DFT results

Q: What does DFT-r2SCAN give for KRbMg$_{2}$Bi$_{2}$ (P4mm, tetragonal)?
A: The calculated band gap is 0.9 eV.